We ran HSE06 (partly with r2SCAN force constants) + T-matrix on an iridium substitutional (IrSi) in diamond cubic silicon in Fd-3m (charge state +1) (remark: not checked against measurements; from a small supercell, whose images affect the defect strongly) and found that its resonant frequency of phonon–defect scattering is 2.2 THz.

When a shorted capacitor of wurtzite Al0.75Sc0.25N (0001) between N-ended TaN(111) electrodes (8 cation planes thick, ordered alloy with zigzag chains of the rarer cation, rock-salt TaN strained to fit the film, abrupt single-domain model) is calculated with TASK on r2SCAN+rVV10 geometries (remark: not checked against measurements; an electrode reconstructed), the through-thickness electric field in the film (positive along P, negative against it) is 3.3 MV/cm.

We ran rev-vdW-DF2 on the elementary step SiCl2I* → SiClI* + Cl* on the Ru/Si-terminated (110) surface of RuSi in the CsCl structure type (remark: this method missed its lab check; the saddle has no imaginary mode on a rigid slab) and found that its forward barrier E_a,fwd, referenced to the adsorbed reactant is 0.80 eV.

We ran PBEsol on Be on Al's site in alpha-Al2O3 in R-3c (charge +3, Be relaxed off the site) and found that its Be–O distance (4th nearest O among the neighbors of Be and of its original site) is 1.71 Å, its k_stretch(Be–O) for the 4th closest O to Be among those adjacent to it or to its initial site is 4.7 eV/Å², its Be–O distance (5th nearest O among the neighbors of Be and of its original site) is 2.43 Å, its k_stretch(Be–O) for the 5th closest O to Be among those adjacent to it or to its initial site is 1.5 eV/Å², its Be–O distance (6th nearest O among the neighbors of Be and of its original site) is 2.56 Å and its k_stretch(Be–O) for the 6th closest O to Be among those adjacent to it or to its initial site is 1.4 eV/Å².

When the hafnium-boron pair (HfSi–BSi) in β-silicon nitride in P6_3/m (charge 0, C1 but nearly Cs symmetry, local vibrational mode: the 3rd highest of 3, mostly of atoms other than the defect's B, in a phonon gap) is calculated with r2SCAN (remark: may lie within the host's longitudinal optical band), the KE(N)/KE(mode) for N at 1.57 Å from defect B (lower ratio of 2 such atoms) is 0.03.

When a surface Ru atom (bonded to 9 Ru, and to Al and C of the adsorbate; 0.1 Å above the adsorbate-free surface's top heavy atom; one of 2 alike) beside intact adsorbed AlHMe2 on bare Ru(0001) (coverage 0.99 per nm²) is calculated with r2SCAN+rVV10 (remark: at best metastable, as a reacted form is lower), the smallest bonded Ru–Ru distance is 2.61 Å, the largest bonded Ru–Ru distance is 2.86 Å, the Ru(surface)-Al(adsorbate) bond distance is 2.52 Å and the Ru(surface)-C(adsorbate) bond distance is 2.59 Å.

When Ir(111) slab with adsorbed atomic Al is calculated with rev-vdW-DF2, the q_Bader(ads) is 1.35 e, the adsorption-induced work function change at a coverage of one adsorbate per 1.03 nm² is -0.57 eV and the highest unscaled harmonic adsorbate frequency ω_max is 314 cm-1.

When the Ni adatom defect in free-standing monolayer GaS is calculated with HSE06 (remark: the same atoms are lower as another defect; such values missed their lab check), the acceptor level (0/-) above E_v is 3.12 eV, the acceptor level (0/-) below E_c is 0.11 eV and the vacuum-referenced (0/-1) charge transition level is -3.65 eV.